DFT results

a Ni2Mo(001) slab [No. 139] (5.4 Å film) was studied in vdW-DF3-opt1, where its surface energy equals 2.52 J/m2.

Within r2SCAN+D4, a zinc aluminum selenide(101) slab [No. 121] (14.6 Å film) (remark: doubtful: it includes the strain energy of another functional's geometry) is found to have a surface energy of 0.70 J/m2.

a GaAg2S3(010) slab [No. 9] (17.9 Å film) was studied in vdW-DF-cx (remark: doubtful: it includes the strain energy of another functional's geometry), where its surface energy equals 0.58 J/m2.

a potassium azide(11-20) slab [No. 166] (4.1 Å film) was studied in r2SCAN+rVV10 (remark: doubtful: it includes the strain energy of another functional's geometry), where its surface energy equals 0.20 J/m2.

a Zn3MgSSe3(010) slab [No. 8] (10.0 Å film) was studied in PET-OMAD-S (machine-learned potential), where its surface energy equals 0.40 J/m2.

an AuCuRb2Cl2Br4(100) slab [No. 139] (14.8 Å film) was studied in r2SCAN+SOC (remark: doubtful: it includes the strain energy of another functional's geometry), where its surface energy equals 0.14 J/m2.

a Sn3Rh2(11-20) slab [No. 194] (4.2 Å film) was studied in DFT-r2SCAN, where its surface energy equals 1.10 J/m2.

Within r2SCAN+SOC, a SnCa4P(101) slab [No. 123] (12.3 Å film) (remark: doubtful: it includes the strain energy of another functional's geometry) is found to have a surface energy of 0.54 J/m2.

Within DFT-PBEsol, a BiHgAs(11-20) slab [No. 160] (8.0 Å film) is found to have a surface energy of 0.32 J/m2.

a PtIr(100) slab [No. 129] (8.2 Å film) was studied in DFT-r2SCAN, where its surface energy equals 2.64 J/m2.

a Pd3Co(11-20) slab [No. 166] (4.0 Å film) was studied in GAM, where its surface energy equals 1.44 J/m2.

Within DFT-HSE06, a Pb3Mg2S3Se2(11-20) slab [No. 160] (6.0 Å film) is found to have a surface energy of 0.51 J/m2.

a Zn3Ag2Au6(001) slab [No. 12] (10.3 Å film) was studied in HSE03 (remark: doubtful: it includes the strain energy of another functional's geometry), where its surface energy equals 1.16 J/m2.

Within DFT-PBEsol, a ZnNaKO2(001) slab [No. 15] (8.9 Å film) is found to have a surface energy of 0.48 J/m2.

an ordered Cd0.8Hg0.2O(100) slab [No. 12] (19.3 Å film) was studied in optPBE-vdW (remark: doubtful: it includes the strain energy of another functional's geometry), where its surface energy equals 1.50 J/m2.

Within PET-OMat-S (machine-learned potential), a VTa2O6(11-20) slab [No. 162] (5.2 Å film) is found to have a surface energy of 1.17 J/m2.

The (100) surface of Ta2Ge [Pnma] (13.6 Å film) was studied in DFT-PBEsol, where its surface energy equals 3.18 J/m2.

Within PET-OMAD-S (machine-learned potential), a Ga2InZnBa(010) slab [No. 44] (11.3 Å film) is found to have a surface energy of 0.67 J/m2.

a CuAuCaGe2(100) slab [No. 119] (10.6 Å film) was studied in DFT-r2SCAN, where its surface energy equals 1.01 J/m2.

The (110) surface of CaInN [P4/nmm] (10.2 Å film) was studied in PET-OMat-S (machine-learned potential), where its surface energy equals 0.38 J/m2.

an InHBr(010) slab [No. 12] (13.1 Å film) was studied in DFT-HSE06 (remark: doubtful: it includes the strain energy of another functional's geometry), where its surface energy equals 0.07 J/m2.

a Sn2Pb3S2Se3(11-20) slab [No. 160] (6.3 Å film) was studied in DFT-PBEsol (remark: doubtful: the cells may differ in a second way, such as a distortion that only some of them made, so their differences needn't come from the stated change), where its surface energy equals 0.48 J/m2.

Within rSCAN, a RhIr2(101) slab [No. 139] (10.5 Å film) (remark: doubtful: it includes the strain energy of another functional's geometry) is found to have a surface energy of 2.78 J/m2.

an AuRbSeS2(100) slab [No. 15] (9.1 Å film) was studied in DFT (LDA) (remark: doubtful: it includes the strain energy of another functional's geometry), where its surface energy equals 0.21 J/m2.